Simulation summary

| formula | case | functional | remark | Hill-averaged bulk modulus [GPa] | G_VRH [GPa] |
|---|---|---|---|---|---|
| HfO2 (Pca2₁) doped with Sn at 12.5% of the cation sublattice | stress-free, one quasi-random Hf28Sn4O64 cell | GGA-PBEsol | not checked against measurements | 192 | 107 |